Simulation summary

Within r2SCAN+rVV10, acetylacetone (enol) adsorbed on Mo(110), with half a layer of O in threefold hollows (2×1) (molecular adsorption, coverage 0.89 nm⁻²) (remark: at best metastable, as a reacted form is lower in r2SCAN+rVV10) is found to have a shortest O-Mo bond length between adsorbate and surface of 2.25 angstrom, a minimum H···O distance of the O–H···O hydrogen bonds donated by the adsorbate of 1.51 angstrom, a largest change in C-O bond length on adsorption of 0.035 angstrom, a largest change in O-H bond length on adsorption of -0.021 angstrom and a largest C-C bond length change, adsorbed minus free molecule of -0.019 angstrom.